Calculations on Th2Fe2In (Cmmm) with DFT (r2SCAN) yield a resistivity times mean free path along worst axis of 29.4 ×10⁻¹⁶ Ω m². With DFT (r2SCAN), we obtain for TaNi2Ir (P4/mmm) a permittivity at 633 nm (ε1) of 19 and a permittivity at 633 nm (ε2) of 53. Calculations on BaAg4As3 (P4/mmm) with DFT (r2SCAN) yield an interband ε2 (0.5 eV) of 25, an interband ε2 (0.75 eV) of 7.4, an interband ε2 (1 eV) of 9.3, an interband ε2 (1.25 eV) of 12, an interband ε2 (1.5 eV) of 11 and an interband ε2 (2 eV) of 8.0. Calculations on UAu2Al (Pnma) with DFT (r2SCAN) yield a density of 13.2 g/cm³. Calculations on La5Al2Sn5 (C2/m) with DFT (r2SCAN) yield a unscreened plasma energy of free electrons of 2.27 eV, a least unscreened plasma energy over polarisations of 2.11 eV, a lowest plasmon of 12.97 eV, a sunlight absorbed by an opaque piece of 47 %, a daylight through a 10 nm film of 27 % and a width of hyperbolic range of 0.00 eV. With DFT (r2SCAN), we obtain for Ti3Cu2Ga (P4/mmm) a net moment of 0.00 μB per atom. Calculations on ordered PdBr2.5Cl0.5 (Amm2) with r2SCAN+rVV10 yield a magnetisation of 0.11 T and a spin polarisation at Fermi level of 99 %. With DFT (r2SCAN), we obtain for Mg5PdZn2 (I4/mcm) a unscreened plasma energy of free electrons of 5.55 eV, a lowest plasmon of 11.33 eV, a plasmonic quality −ε1/ε2 at 633 nm of 2.1, a sunlight absorbed by an opaque piece of 17 %, a daylight through a 10 nm film of 24 % and a width of hyperbolic range of 0.00 eV.